Calculated properties

Compound  Space group  Theory  Remark  Result
BF₃  No. 14  r2SCAN+rVV10  -  average QTAIM charge of B 2.51 e; average QTAIM charge of F -0.84 e
NbO(N₂H₆)F₅·H₂O  No. 62  r2SCAN+rVV10  -  average QTAIM charge of N -0.81 e; average QTAIM charge of H 0.57 e; average QTAIM charge of Nb 3.00 e; average QTAIM charge of O -1.16 e; average QTAIM charge of F -0.73 e
LiCa2FeN2  P42/mnm  r2SCAN meta-GGA  -  calculated min. direct gap 1.15 eV
zirconium titanium arsenide (Zr₂TiAs₂)  No. 127  r2SCAN meta-GGA  metallic, and in good metals electrons carry most of the heat  B/G ratio 1.82; longitudinal acoustic velocity 5.82 km/s; speed of sound (transverse waves) 3.27 km/s; mean sound speed 3.64 km/s; Debye temperature TD 411 K; minimum lattice thermal conductivity 0.99 W/(m·K)
K2SrNiF6  Pmmn  r2SCAN+U  -  formation energy from the elements -3.13 eV atom⁻¹
yttrium aluminum selenide (Y₃AlSe₂)  No. 71  r2SCAN+rVV10  -  Y–Se nearest-neighbor distance 2.88 angstrom; Y–Al nearest-neighbor distance 2.93 angstrom
TlFe(PO₄)₂  No. 119  r2SCAN+U  -  hole effective mass in the ab plane 3.0 m_0; mh* (∥ c) 9.4 m_0
MoMnRhGe  F-43m  r2SCAN meta-GGA  -  4d-projected local density of states at the Fermi level per eV per molybdenum atom 0.84; 3d-projected local density of states at the Fermi level per eV per manganese atom 0.14; 4d-projected local density of states at the Fermi level per eV per rhodium atom 0.53; 4s-projected local density of states at the Fermi level per eV per germanium atom 0.017; 4p-projected local density of states at the Fermi level per eV per germanium atom 0.11
CaAl₂O(BO₃)₂  No. 155  r2SCAN meta-GGA  -  average QTAIM charge of Ca 1.66 e; average QTAIM charge of Al 2.58 e; average QTAIM charge of B 2.43 e; average QTAIM charge of O -1.67 e
sodium platinum oxide (NaPt₃O₄)  No. 223  r2SCAN meta-GGA  -  bare Drude plasma energy 4.14 eV; solar absorptance αs (opaque) 58 %; luminous transmittance of a 10 nm thick film 43 %; interband ε2 averaged over 800–2500 nm 7.4
HfTa(AsO₄)₃  No. 161  r2SCAN meta-GGA  -  r2SCAN gap without SOC 4.56 eV
lanthanum palladium selenide (La₆PdSe₅)  No. 12  r2SCAN+rVV10  -  electronic DOS at the Fermi energy 0.46 per eV per atom